Simulation summary

| formula | space group | system | functional | result |
|---|---|---|---|---|
| BaAu$_2$HfTe$_4$ | I222 | - | r2SCAN meta-GGA | CBM effective mass 0.68 m₀ |
| W3Co2Al3 | P-62m | - | GGA-PBEsol | B$_0$ 210 GPa |
| C$_4$H$_{10}$ | P2$_1$/c | pressure: 2 GPa | GGA-PBEsol | calculated energy band gap 7.08 eV |
| Sb$_4$SSe$_3$Te$_2$ | R3m | -1% equibiaxial strain in (0001) | HSE06+D3 | relative change in the (0001) interplanar spacing 1.056 % |
| WCo$_4$ | I4/m | - | SevenNet-l3i5 (machine-learned potential) | ΔH$_f$ -0.08 eV atom⁻¹ |
| TiAgF6 | Fm-3m | on the lattice of HfAgF6 | r2SCAN meta-GGA | near-Fermi-level density of states (DOS, window half-width ≈ 0.2 eV) 0.719 states/eV per atom |
| Be$_3$MoN$_3$ | Cmcm | - | PET-OMat-S (machine-learned potential) | lowest zone-centre optic mode frequency (negative when imaginary) -88.18 cm-1 |
| CsAlS$_2$ | C2/c | - | r2SCAN meta-GGA | volume per atom 31.3 A^3/atom |